Calculated properties

Fe4AsP3Se4 in P1 was studied in HSE06, where its FePSe–FeAsSe mixing energy (P21/c endmembers as reference) equals 8.733 meV atom⁻¹.